DFT results

Calculations on Ni₅Ge (space group Cmme, No. 67) (spins alternating (110) planes) with r2SCAN meta-GGA yield a net spin moment of 0.00 Bohr magnetons per atom.

With r2SCAN meta-GGA, we obtain for PuB₁₂ (space group Fm-3m, No. 225) (+1% uniaxial strain along [001]) a net spin moment of 0.34 Bohr magnetons per atom.

With DFT (PBEsol), we obtain for PbCrF6 (space group R-3) a net spin moment of 0.25 Bohr magnetons per atom.

With DFT (PBE), we obtain for CaCr₂Ga₉ (space group P6/mmm, No. 191) a net spin moment of 0.00 Bohr magnetons per atom.

Calculations on Fe2PtAl3 (space group P4/mmm) with r2SCAN meta-GGA yield a net spin moment of 0.05 Bohr magnetons per atom.

Calculations on ReRh₅Ni₂ (space group I4/mmm, No. 139) (at 16 GPa) with DFT (PBEsol) yield a net spin moment of 0.00 Bohr magnetons per atom.

Calculations on Co₂GaGe (space group Fm-3m, No. 225) with HSE06 hybrid DFT yield a net spin moment of 0.46 Bohr magnetons per atom.

With r2SCAN meta-GGA, we obtain for LiOsAs₂O₆ (space group R3, No. 146) a net spin moment of 0.30 Bohr magnetons per atom.

Calculations on PrTiGe (space group P4/nmm) (+0.8% biaxial strain in the (100) plane) with r2SCAN meta-GGA (remark: doubtful) yield a net spin moment of 1.32 Bohr magnetons per atom.

Calculations on MnSn₂ (space group I4/mcm, No. 140) (+2.4% uniaxial strain along [001]) with v2-sregTM yield a net spin moment of 0.74 Bohr magnetons per atom.

With DFT (PBEsol), we obtain for Pt₄CoNi (space group P4/nmm, No. 129) (+1.5% shear strain between [110] and [001]) a net spin moment of 0.68 Bohr magnetons per atom.

Calculations on EuOBr (space group P4/nmm, No. 129) with MGGAC yield a net spin moment of 2.00 Bohr magnetons per atom.

Calculations on Mn₂Fe₅Ni₃ (space group P2/m, No. 10) with r2SCAN meta-GGA yield a net spin moment of 2.14 Bohr magnetons per atom.

With DFT-LDA, we obtain for Os2Fe4GaSn (space group Amm2) (+2.4% biaxial strain in the (010) plane) a net spin moment of 1.18 Bohr magnetons per atom.

Calculations on CoPtAl2 (space group P21) (+1.5% uniaxial strain along [100]) with DFT (PBEsol) yield a net spin moment of 0.16 Bohr magnetons per atom.

Calculations on Nb2Fe3Ni4 (space group C2/m) with r2SCAN meta-GGA yield a net spin moment of 0.86 Bohr magnetons per atom.